First-principles data

hexagonal ZrSSe (P63mc), neutral Se vacancy (V_Se), 24-atom cell, chemical potentials of the pure elements | rVV10 | ΔEf: 3.30 eV